Computed values

| crystal | system | functional | remark | result |
|---|---|---|---|---|
| α-cristobalite SiO2(101) with 4.9 Q³ silanols/nm² | O atom (in C4H12NO3Si; bonded to 2 O) of the adsorbed product of the step O-SiMe2(NMe2)* + O3 → O-SiMe2(NMeCH2-OOOH)* (earlier: SiMe2(NMe2)2 binds at O-H and loses NMe2 as HNMe2), coverage 0.61 per nm² | r²SCAN ΔSCF on r²SCAN+rVV10 geometries | not checked against measurements; the product may have lower forms; less sure, as electrons probably drifted into a level that the hole pulls down | core-level O 1s binding-energy shift (relative to O bonded to 2 O in gaseous O3) -6.47 eV; final-state (screening) part of the O 1s shift (relative to O bonded to 2 O in gaseous O3) -2.22 eV |
| amorphous InGaZnO4 | O atom (of those within 4 Å) whose 1s level changes most at an O vacancy holding one H (charge -1; with two electrons trapped on metals) | r²SCAN ΔSCF | not checked against measurements; a learned potential made the glass; without the cell's charged background, about 0.2 eV higher per unit of positive charge; some sites may ionize in a larger cell; some sites aren't minima in HSE06; some sites include a lasting rearrangement of the glass; most sites are probably less stable than at charge +1 | O 1s ⟨ΔEb⟩ over the 5 sites with bonds to 2 In, 1 Ga and 1 Zn (zero at the mean O binding energy of the film without defects) 0.25 eV; O 1s ⟨ΔEb⟩ over the 3 sites with bonds to 1 In, 1 Ga and 1 Zn (zero at the mean O binding energy of the film without defects) -0.52 eV; O 1s core-level binding energy shift relative to the O average in the defect-free film, averaged over the 5 sites bonded to 1 In and 3 Zn -0.81 eV |